Calculated properties

Formula & Functional & Remark & Result \\
\hline
amorphous Si$_{0.69}$Mg$_{0.23}$B$_{0.08}$O$_{1.603}$N$_{0.084}$ & r²SCAN+rVV10 & a learned potential made the glass; this method failed its lab check; its conductivities tend to be low & Allen-Feldman thermal conductivity (100 K) 0.442 W/(m K); Allen-Feldman thermal conductivity (150 K) 0.630 W/(m K); Allen-Feldman thermal conductivity (200 K) 0.762 W/(m K); Allen-Feldman thermal conductivity (250 K) 0.855 W/(m K); Allen-Feldman thermal conductivity (400 K) 1.02 W/(m K); Allen-Feldman thermal conductivity (500 K) 1.08 W/(m K) \\
amorphous 62.5SiO$_{2}$·25Al$_{2}$O$_{3}$·12.5GeO$_{2}$ & r²SCAN+rVV10 & a learned potential made the glass; this method failed its lab check; its conductivities tend to be low & Allen-Feldman thermal conductivity (600 K) 1.13 W/(m K) \\
amorphous 65.2HfO$_{2}$·8.7Al$_{2}$O$_{3}$·17.4ZrO$_{2}$·8.7BaO & r²SCAN+rVV10 & a learned potential made the glass; this method failed its lab check; its conductivities tend to be low & Allen-Feldman thermal conductivity (600 K) 0.918 W/(m K) \\
amorphous In42Sn40W18 oxide & r²SCAN+rVV10 & a learned potential made the glass; this method failed its lab check; its conductivities tend to be low & Allen-Feldman thermal conductivity (600 K) 0.778 W/(m K) \\
amorphous Si$_{0.67}$Ca$_{0.33}$O$_{1.256}$N$_{0.276}$ & r²SCAN+rVV10 & a learned potential made the glass; this method failed its lab check; its conductivities tend to be low & Allen-Feldman thermal conductivity (100 K) 0.448 W/(m K); Allen-Feldman thermal conductivity (150 K) 0.620 W/(m K); Allen-Feldman thermal conductivity (200 K) 0.735 W/(m K); Allen-Feldman thermal conductivity (250 K) 0.817 W/(m K); Allen-Feldman thermal conductivity (400 K) 0.957 W/(m K); Allen-Feldman thermal conductivity (500 K) 1.01 W/(m K) \\
amorphous 37Al$_{2}$O$_{3}$·34.2BaO·21.9SiO$_{2}$·6.8SrO & r²SCAN+rVV10 & a learned potential made the glass; this method failed its lab check; its conductivities tend to be low & Allen-Feldman thermal conductivity (100 K) 0.349 W/(m K); Allen-Feldman thermal conductivity (150 K) 0.481 W/(m K); Allen-Feldman thermal conductivity (200 K) 0.574 W/(m K); Allen-Feldman thermal conductivity (250 K) 0.640 W/(m K); Allen-Feldman thermal conductivity (400 K) 0.749 W/(m K); Allen-Feldman thermal conductivity (500 K) 0.785 W/(m K) \\
amorphous 75.8SiO$_{2}$·17.4B$_{2}$O$_{3}$·6.8Al$_{2}$O$_{3}$ & r²SCAN+rVV10 & a learned potential made the glass; the cells have voids; this method failed its lab check; its conductivities tend to be low & Allen-Feldman thermal conductivity (600 K) 1.01 W/(m K) \\
amorphous Si$_{93}$O$_{7}$ (2.329 g/cc) & r²SCAN+rVV10 & a learned potential made the glass; this method failed its lab check; its conductivities tend to be low & Allen-Feldman thermal conductivity (600 K) 0.806 W/(m K) \\